DFT results

[PET-OMAD-S (machine-learned potential)] Si4C (R-3m), (11-20) slab, film 5.2 angstroms in thickness: specific surface energy = 1.13 J m-2
[MACE-MPA-0 (machine-learned potential)] Sc5AlN6 (P-3m1), neutral missing nitrogen atom (V_N) (site 3 of 3), 48-atom cell, chemical potentials of the pure elements: formation energy E_f = 3.40 eV
[SevenNet-0+D3(BJ) (machine-learned potential)] CuO2F2 (C2/m): bulk modulus = 17 GPa
[DFT-HSE06] MgTi4InN2 (P-6m2), (11-20) slab, film 7.6 angstroms in thickness (remark: doubtful: it includes the strain energy of another functional's geometry): specific surface energy = 1.93 J m-2
[optB86b-vdW] La3P2S (P-3m1): theoretical bandgap energy = 0.00 eV
[DFT-HSE06] MgCu4P2 (P42/mnm), (001) surface, 5.6 Å film: density of states within about 0.2 eV of the Fermi energy = 0.189 states/eV per atom
[vdW-DF-cx] In2GaN3 (R3), neutral missing indium atom (V_In) (site 1 of 2), 24-atom cell, chemical potentials of the pure elements (remark: doubtful: it includes the strain energy of another functional's geometry): formation energy E_f = 6.05 eV
[OFR2] CuAuIn (Imma): density of states within about 0.4 eV of the Fermi energy = 0.320 states/eV per atom
[DFT-r2SCAN] CaV2O5 (P2_1/m): theoretical energy gap between occupied and unoccupied states = 1.163 eV
[DFT-r2SCAN] ZrTi3Fe2As3 (Amm2): crystal density = 6.890 g/cm³, ⟨dNN⟩ = 2.511 Å, cell length a = 3.526 Å, unit-cell edge length b = 11.63 Å, unit-cell parameter c = 6.715 Å, average distance from Ti to its 11 nearest neighbors = 2.809 Å
[TM] CdZn3S3Se (Pma2), In substituting for Cd, 1 in 4 (remark: doubtful: it includes the strain energy of another functional's geometry): substitution energy E_sub = 1.31 eV
[SevenNet-l3i5 (machine-learned potential)] chalcopyrite ZnSnN2 (I-42d), P substituting for N, 1 in 16: substitution energy E_sub = 0.80 eV
[DD-RSH-CAM] ZrSn2S3Se3 (P3m1), P substituting for S (site 3 of 3), 1 in 12: theoretical energy gap between occupied and unoccupied states = 0.451 eV, net spin magnetic moment per cell = 1 μB, largest atomic spin magnetic moment = 0.435 μB
[Stillinger-Weber (force field)] CdZn4Se3Te2 (Imm2): lowest optical phonon frequency at Γ (imaginary shown as negative) = 49.79 cm^-1
[DFT-HSE06] Sc8GeAs5 (I-4), Lu substituting for Sc (site 2 of 2), 1 in 16: density of states within about 0.4 eV of the Fermi energy = 0.757 states/eV per atom
[PET-OMAD-S (machine-learned potential)] Zr8C4N3O (R-3m), neutral missing zirconium atom (V_Zr) (next to 3 C and 3 N), 32-atom cell, chemical potentials of the pure elements: formation energy E_f = 6.33 eV
[DFT-r2SCAN] D019 WIr3, (10-11) slab, film 6.4 angstroms in thickness: specific surface energy = 3.43 J m-2
[DFT-r2SCAN] Zr2NbSi2 (P4/mbm): formation energy = -0.91 eV per atom
[DFT-r2SCAN] BaSrPtGe (R3m), (11-20) slab, film 4.4 angstroms in thickness (remark: doubtful): density of states within about 0.2 eV of the Fermi energy = 1.046 states/eV per atom
[DFT-HSE06] CsGeBiBr6 (P312), selenium replacing bromine (Se_Br), substitution level 1/18: theoretical width of the largest electronic gap close to EF = 1.982 eV, theoretical energy gap between occupied and unoccupied states = 1.045 eV, net spin magnetic moment per cell = 1 μB, largest atomic spin magnetic moment = 0.252 μB
[DFT-PBEsol] Cu2O (Pn-3m), Mo substituting for Cu, 1 in 32: theoretical energy gap between occupied and unoccupied states = 0.000 eV
[DFT-PBEsol] GeSi5 (P2/c): d_min (non-H atoms only) = 2.355 Å
[HISS] Sc2CuGa3 (P3m1), (11-20) slab, film 10.5 angstroms in thickness (remark: doubtful: it includes the strain energy of another functional's geometry): specific surface energy = 1.59 J m-2
[DFT-r2SCAN] Ca3MgLa2Pt4 (C222): formation energy = -0.84 eV per atom